[r2SCAN+rVV10 with HSE06 band edges] CsErCdTe3 (No. 63), magnesium substitutional on erbium (remark: further charges may be stable; 4f levels left out): transition level ε(0/-) measured from the VBM = 0.37 eV, transition level ε(0/-) measured down from the CBM = 1.83 eV